First-principles data

silicon-I, Ge–Co complex (Ge_Si–Co_i), charge +1, spin 1, about C2v symmetry, nucleus: Si with 3 Si at 2.35 to 2.39 Å, 1 Ge at 2.43 Å and 1 Co at 2.44 Å, 2.44 Å from the atom with the most spin, mean of 2 alike by HSE06 hybrid DFT => net spin on the atom (in its Voronoi cell) 0.031 electrons, net s spin on the atom (in its PAW sphere) 0.002 electrons, net p spin on the atom (in its PAW sphere) 0.018 electrons, net d spin on the atom (in its PAW sphere) -0.003 electrons